Computed values

r2SCAN run on amorphous oxide of In and Ga in the atomic ratio 1:1, O atom (bonded to 1 In and 2 Ga; 2.92 Å from the defect) at an O vacancy (charge 0; the missing O was bonded to 3 Ga; nearest metals Ga at 1.5 Å, Ga at 1.7 Å, Ga at 2.5 Å, In at 3.0 Å and Ga at 3.3 Å) (remark: such values missed their lab check; a learned potential made the glass) finished: ¹⁷O quadrupole coupling constant (C_Q) = 6.14 MHz, quadrupolar asymmetry = 0.59